First-principles data

[HSE] Ta4C2SbAs in P-6m2, (11-20) surface, 5.0 Å film: workfunction = 4.3 eV